| compound | space group | method | result |
|---|---|---|---|
| Br4CsLa | R-3m, no. 166 | HSEsol | atomic volume 38.0 A^3/atom |
| Ti2Au3Sn3 | Imm2 | r2SCAN | formation energy -0.28 eV/atom |
| BrCGd2 | P63/mmc, no. 194 | r2SCAN | bulk modulus 72 GPa |
| Be2OF2 | I-4m2 | r2SCAN | atomic volume 8.6 A^3/atom |
| Gd2S4Y | P4/mmm, no. 123 | r2SCAN | formation energy -2.26 eV/atom |
| Br3CsMo | I4/mcm, no. 140 | r2SCAN+U+rVV10 | theoretical density 4.59 g/cm^3; E_hull (compound itself excluded from the hull) 135 meV/atom |
| Ag5O6Tl2 | P-31m, no. 162 | r2SCAN | atomic volume 15.0 A^3/atom |
| K2LiLuP2 | Ibam, no. 72 | HSEsol | computed direct gap Eg^dir 2.11 eV; theoretical density 3.39 g/cm^3; E_hull (compound itself excluded from the hull) 14 meV/atom |